When ZrHfSrBaO6 (P4/nmm, tetragonal) is calculated with optB86b-vdW (remark: doubtful: it includes the strain energy of another functional's geometry), the energy of mixing from BaSrHf2O6 and BaSrZr2O6 in the P4/mmm structure is -0.180 meV/atom.

When ZrHf3Sr2Ba2O12 (P4mm, tetragonal) is calculated with PBE (remark: doubtful: it includes the strain energy of another functional's geometry), the energy of mixing from BaSrHf2O6 and BaSrZr2O6 in the P4/mmm structure is -0.048 meV/atom.